Simulation summary

HSE06 (partly with r2SCAN force constants) + T-matrix and Boltzmann transport predicts that interstitial Mg in zinc-blende AlAs (F-43m) (charge +2, no free-carrier scattering, 1e20 defects/cm³) (remark: the same calculation in r2SCAN missed its lab check on dopants that give free carriers; the defect's scattering is probably a little low) has a lattice thermal conductivity at 200 K of 76.3 W/(m K), a lattice thermal conductivity at 400 K of 40.6 W/(m K) and a lattice thermal conductivity at 600 K of 28.0 W/(m K).
transition-state theory on r2SCAN+rVV10 predicts that bis(cyclopentadienyl)dimethylhafnium adsorbed on a full inhibitor layer of trimethoxy(propyl)silane (bound by Si(nPr)(OMe)3 → SiC5H13O2* + CH2O* + ½ H2; 2.0 per nm²) on clean W(110) (lateral cell area 1.48 nm², under 10 Pa of gas) (remark: not checked against measurements; with estimated vibrations) has a log10 of the equilibrium fractional coverage by the intact molecule, ignoring reactions (250 °C) of -7.0.
ωB97X-D3(BJ) predicts that gaseous SbH2I⁺ (doublet, cation of: dihydridoiodoantimony) has a Hirshfeld charge on the Sb atom of 0.62 e, a Hirshfeld charge on each H atom of 0.05 e, a Hirshfeld charge on the I atom of 0.28 e, a Hirshfeld spin population on the Sb atom of 0.58, a Hirshfeld spin population on each H atom of 0.06 and a Hirshfeld spin population on the I atom of 0.29.
RPBE + transition-state theory with r2SCAN vibrations gives the silicon adatom on the silicon-terminated (021) face of C49-phase HfSi2 (ideal bulk termination) (remark: the same calculation in r2SCAN missed its lab check on pure metals' adatoms; another, rearranged cut of this plane is lower; this ideal face wouldn't be stable in equilibrium) a log10 of the defect's own diffusion coefficient in cm²/s at 300 °C (along [100]) of -4.8.
ωB97M-V//ωB97X-D3(BJ) gives the gas-phase dissociation Cu(NH2)(acac)⁻ → Cu(acac)⁻ + NH2 (acac: acetylacetonato) (remark: not checked against measurements; the double hybrid and the other functionals disagree) a dissociation energy at 0 K of 3.59 eV.
r2SCAN predicts that H_i in MoC (P-6m2, no. 187) (most stable position, H coordination: 3 Mo + 6 C) has a vibrational energy ħω of H in the fixed host (lowest of three modes) of 52 meV, a vibrational energy ħω of H in the fixed host (middle of three modes) of 244 meV and a vibrational energy ħω of H in the fixed host (highest of three modes) of 244 meV.
ωB97M-V//ωB97X-D3(BJ) gives gaseous NiOI⁻ (triplet, anion of: iodooxonickel) (remark: the singlet is spin-contaminated, so the true gap is probably about twice this) an electronic energy of the singlet relative to the triplet of 0.50 eV.
r2SCAN+rVV10 predicts that H2O adsorbed on GaN(0001) with 3/4 ML Cl (three Cl per four top Ga atoms) (molecular adsorbate, areal density 0.95 nm⁻²) (remark: distant slab atoms move, so it may depend on the cell's size; the slab has an unscreened polarization field) has a deformation energy of the surface of 0.83 eV, a deformation energy of the adsorbate of 0.08 eV, an interaction energy of the deformed adsorbate and surface of -1.95 eV, a nonlocal dispersion term of the adsorption energy of -0.13 eV, a zero-point energy change on adsorption of 0.10 eV and a highest harmonic wavenumber of the adsorbate of 3283 cm-1.
r2SCAN gives a Ti atom (bonded to 5 N at 2.02 to 2.20 Å and 1 F at 2.17 Å; bonded to the added F; in the electrode's outer plane) at F on O's site (2.1 Å into the monoclinic HfO2(010) from the electrode's outer plane) in a stack of monoclinic HfO2(010) sandwiched between TiN(001) electrodes (remark: one small model of the interface; the stack has a lower, rebuilt form; includes a wider rearrangement of the stack; atoms move off their sites) a Bader charge of Ti (ground state) of 1.84 e.
HSE06 gives wz-GaN:Be,Si with 12.5% Be and 12.5% Si as percentages of all cation sites (zero pressure, one Ga36Be6Si6N48 SQS) (remark: not checked against measurements) a static permittivity perpendicular to c (at fixed strain) of 9.59 and a static permittivity along c (at fixed strain) of 10.95.
r2SCAN+rVV10 gives wz-AlN:Be,Hf with 12.5% Be and 12.5% Hf as percentages of all cation sites (stress-free, Al36Be6Hf6N48 SQS supercell, one configuration, monodomain) a clamped-ion piezoelectric constant e33 of -0.46 C/m², an internal-strain part of the piezoelectric constant e33 of 2.77 C/m² and a clamped-ion elastic constant C33 of 438 GPa.
r2SCAN predicts that an O atom (neighbours Ga at 1.84 Å (which has 4 O), Zn at 1.88 Å (4 O), Ga at 1.91 Å (5 O); 3.22 Å from the defect) at interstitial H (charge -1; as H on metal; nearest metals Zn at 1.9 Å, In at 1.9 Å, Ga at 2.6 Å, In at 2.8 Å and Zn at 2.8 Å) in amorphous In-Ga-Zn oxide (In:Ga:Zn = 1:3:2) (remark: not checked against measurements; a learned potential made the glass; usually not the lowest form at this charge; includes a lasting rearrangement of the glass; without the cell's charged background, about 0.2 eV higher per unit of positive charge; with the core hole its sign may differ) has an initial-state O 1s binding-energy shift (relative to its element's mean in the defect-free film) of 0.03 eV and an initial-state O 1s binding-energy shift (relative to the same atom without the defect) of -0.33 eV.
RPBE//rev-vdW-DF2 gives the reaction OH* → H* + O* on Rh(111) precovered with 6.0 CH3C per nm² (1.01 nm² cell) an activation barrier from the adsorbed reactant of 1.01 eV, a reverse activation barrier from the separately adsorbed products of 1.09 eV and an energy of the transition state less that on the clean surface, both relative to the gas of 0.22 eV.
binary-encounter-Bethe (BEB) theory on Hartree-Fock orbitals with an ωB97M-V threshold predicts that gaseous GaBr (name: gallium monobromide) (remark: not checked against measurements) has an electron-impact ionization rate coefficient (Maxwellian electrons, kT = 2 eV) of 3.6e-16 m³/s, an electron-impact ionization rate coefficient (Maxwellian electrons, kT = 3 eV) of 2.6e-15 m³/s, an electron-impact ionization rate coefficient (Maxwellian electrons, kT = 5 eV) of 1.5e-14 m³/s and an electron-impact ionization rate coefficient (Maxwellian electrons, kT = 10 eV) of 6.6e-14 m³/s.
rev-vdW-DF2 predicts that a 4-atom Ta nanocluster on the hydroxylated α-Al2O3(0001) surface carrying 15.3 bridging OH per nm² (non-reacted adsorption configuration) (remark: the same calculation in r2SCAN+rVV10 missed its lab check; rests on an intact structure that is metastable against reacting with the surface; the flat form isn't level) has an energy of the heaped or upright form less the flat-lying form of -0.66 eV.
HSE06 (relaxed in HSE06) predicts that oxygen interstitial in a-InGaZnO4 (at a site where it rests at charge 0 as a peroxide ion, with O bonded to Ga at 2.05 Å, and O bonded to In at 2.15 Å, In at 2.21 Å, In at 2.65 Å) (remark: a learned potential made the glass; not checked against measurements, and a related check on crystals missed; one site in one model) has a transition level below conduction band (0/-1) of 0.46 eV, a transition level below conduction band (-1/-2) of 1.05 eV, a transition level above valence band (0/-2) of 1.77 eV, a transition level above valence band (0/-1) of 2.06 eV and a transition level above valence band (-1/-2) of 1.47 eV.
r2SCAN+rVV10 predicts that rock salt AlN with Zn on 4.17% of the cation sites and V on 2.08% of the cation sites (stress-free, one quasi-random Al45Zn2VN48 cell) (remark: this method missed its lab check) has an energy relative to the wurtzite phase of 314.4 meV per formula unit.
ωB97M-V//ωB97X-D3(BJ) gives the gas-phase dissociative electron attachment e⁻ + InMe(O2CH) → In(O2CH) + CH3⁻ (remark: not checked against measurements) a thermochemical threshold energy at 0 K of 0.69 eV.
r2SCAN+rVV10 gives the reaction MoCl5 → MoCl4* + Cl* at a full inhibitor layer of butanethiol (bound by BuSH + OH* → C4H9S* + H2O; 4.1 per nm²) on amorphous WO3 with 4.1 OH/nm² (model of the native oxide on W) (cell footprint 1.46 nm²) (remark: not checked against measurements; one patch of a glass that a learned potential made) a reaction energy (from the separated reactants to the adsorbed products) of -0.80 eV.
HSE06 ΔSCF gives a C atom (bonded to 1 C at 1.69 Å and 3 Si at 1.90 to 1.91 Å; 0.0 Å from the defect's centre; at the interface at the Si face (0001) of 4H-SiC) at a C dangling bond (backed by three Si, a C adatom over a second-layer C) (charge +1; at the interface at the Si face (0001) of 4H-SiC) in a stack of SiO2 on the polar faces of 4H-SiC (model 2) (remark: atoms' shifts narrowly missed their lab check; one small model of the interface) a core-level C 1s binding-energy shift (relative to the mean line inside the 4H-SiC without the defect) of 2.24 eV.
r2SCAN+rVV10 gives MoF6 adsorbed on a full inhibitor layer of acetic acid (bound by AcOH + OH* → C2H3O2* + H2O; 3.4 per nm²), less one molecule per cell, on amorphous SiO2 film surface with an areal OH density of 4.1/nm² (cell footprint 1.45 nm²) (remark: one patch of a glass that a learned potential made; the slab has a lower form) a shortest distance from the molecule's Mo to the surface's O of 2.28 Å, a height of the precursor's Mo above the undisturbed layer's top heavy atom of -1.6 Å and a net Bader charge of the adsorbed molecule of -0.16 e.
transition-state theory on optB88-vdW//r2SCAN+rVV10 gives bis(cyclopentadienyl)dimethylhafnium adsorbed on amorphous Si3N4 surface with 4.3 NH2 nm⁻² and 4.3 NH nm⁻² (cell footprint 1.16 nm²) (remark: not checked against measurements; one patch of a glass that a learned potential made; the slab has a lower form) a Arrhenius activation energy of molecular desorption (250 °C) of 0.87 eV, a log10 of the rate constant of molecular desorption in s⁻¹ (150 °C) of 7.3, a log10 of the rate constant of molecular desorption in s⁻¹ (250 °C) of 9.3, a log10 of the rate constant of molecular desorption in s⁻¹ (350 °C) of 10.6 and a log10 of the rate constant of molecular desorption in s⁻¹ (450 °C) of 11.6.
r2SCAN+rVV10//rev-vdW-DF2 predicts that atomic Si adsorbed on Ru(0001) precovered with 11.8 O per nm² (1.02 nm² cell) (remark: the same calculation in rev-vdW-DF2 missed its lab check on clean surfaces) has a formation energy (against SiH4(g) and H2(g)) of -0.01 eV and a change in adsorption energy from the clean surface (positive if weaker) of 1.29 eV.
transition-state theory on r2SCAN+rVV10 gives one H2O molecule in amorphous SiOCN with 11% H (modelled as Si40O40N18C10H14) (at one cell's bottleneck, in a ring of 8 Si, 1 C, 2 N and 5 O atoms, centred 2.09 Å from the nearest atom of the undisturbed glass, closest contact H to O 1.72 Å) (remark: not checked against measurements; the glass is a bond-switching model; may hold only below about 10^1 Pa; for the intact gas, which may also react with the glass; uncertain by an order of magnitude or more; a real film may be far more permeable) a log10 of the permeability in mol/(m s Pa) (that cell's, dilute gas, 25 °C) of -13.9.
r2SCAN+rVV10 on rescaled rev-vdW-DF2 geometries predicts that the Mg_Al defect 4.4 Å beneath the Al/Ir-terminated (110) surface of IrAl (remark: the same calculation in rev-vdW-DF2 missed its lab check on pure metals) has a substitution energy (Mg taken from solid Mg, Al returned to solid Al) of 0.81 eV.
r2SCAN+rVV10 predicts that RuCp2 adsorbed on TiN(111), with a full layer of NH in the places of the next N (molecular adsorbate, areal density 1.08 nm⁻²) (remark: an idealized termination) has a net Bader charge on the adsorbate of 0.00 e and a work function change on adsorption of -0.03 eV.
HSE06 (relaxed in HSE06) predicts that F_O in amorphous In-Zn oxide (In:Zn = 1:2) (site mean) (remark: a learned potential made the glass; not checked against measurements) has a reaction energy of filling the O vacancy (negative if favourable) (from ½F2, charge +2 when empty and +1 when filled, Fermi level at the conduction band minimum) of -3.93 eV.
PBE0-D3(BJ)/SMD//B3LYP-D4 with no outer waters predicts that the aqueous complexation reaction [Ni(C3H4N2)(H2O)5]2+ + C3H4N2 = [Ni(C3H4N2)2(H2O)4]2+ + H2O (ligand, in any protonation state: pyrazole) (remark: the same calculation in ωB97M-V/SMD missed its lab check; the method's mean absolute error on like measurements is 8.8 log units) has a log10 of the binding constant at 25 °C of 2.6.
ωB97M-V//ωB97X-D3(BJ) predicts that Pt⁺ production in the gas phase through e⁻ + PtS → Pt⁺ + S + 2e⁻ (remark: not checked against measurements; unsure, as CCSD(T) disagrees; includes a large, rough spin-orbit shift) has a thermochemical threshold energy at 0 K of 12.37 eV.
rev-vdW-DF2 predicts that SiF2CH3(a) → SiFCH3(a) + F(a) on the Si-terminated (10-12) face of TaSi2 (remark: this method missed its lab check; the saddle has no imaginary mode on a rigid slab; the top lies below the separated reactants or products) has an activation barrier from the adsorbed reactant of 0.13 eV.
r2SCAN-D4//ωB97X-D3(BJ) predicts that the gas-phase dissociative electron attachment e⁻ + HfCpBr3 → HfBr3 + Cp⁻ (remark: not checked against measurements) has a thermochemical threshold energy at 0 K of 2.64 eV.
HSE06//r2SCAN+rVV10 predicts that the reaction HF(g) → HF(surface, split or whole) on initially bare a-HfO2 with 0.8 HF adsorbed per nm² (simulation cell with a 1.20 nm² cross-section parallel to the surface) (remark: not checked against measurements; one patch of a glass that a learned potential made) has a mean reaction energy (from zero up to this coverage) of -2.62 eV.